According to PBE, W_Hf (site 1 of 2) in ordered Hf0.8Zr0.2C in R-3m (25% W) has a density of electronic states g(E) within roughly 0.4 eV on either side of the Fermi level of 0.216 states/eV per atom.
According to PBEsol, ordered Mg0.5Zn0.5O in Cm has a cell volume per atom of 12 A^3/atom.
At the CHGNet 0.3.0+D3(BJ) (machine-learned potential) level, beta-germanium nitride (0001) in P63/m (6.2 Å film) shows an E_surf of 1.6 J m-2.
At the PBE+D3(BJ) level, neutral F_i in lithium iodate (LiIO3) in P63 (30-atom cell) shows a calculated width of the largest electronic gap close to EF of 3.261 eV and a calculated energy gap between occupied and unoccupied states of 0.000 eV. Measurements on undoped LiIO3 (P63) find a band gap of 4.37 eV (298 K).
At the PBE level, a (100)-oriented film of platinum digermanide (PtGe2) (about 12 Å thick, with Cu for the outermost Ge) shows a density of electronic states g(E) within roughly 0.2 eV on either side of the Fermi level of 0.470 states/eV per atom.
According to LDA, MnBiSbTe4 in R3m has a maximum local spin moment of 4.565 Bohr magnetons.
According to PBE, In4As2NSb in Pm has a density of electronic states g(E) within roughly 0.4 eV on either side of the Fermi level of 0.146 states/eV per atom.
According to HSE06@PBE, LiNbS3 (11-20) in R3c (9.5 Å film) has a calculated Eg (direct) of 2.347 eV.